an interfacial O-vacancy–NH complex at the amorphous Al2O3/β-Ga2O3(-201) interface (1.1 Å into the β-Ga2O3 from interface 1) was studied in TASK (remark: one site in one model; a metastable level in HSE06; the passivant doesn't stay bonded at the defect; includes a wider rearrangement of the stack; the same calculation in HSE06 missed its lab check), where its transition level above valence band of β-Ga2O3 (+2/+1) equals 0.66 eV and its transition level above valence band of β-Ga2O3 (+1/0) equals 0.48 eV.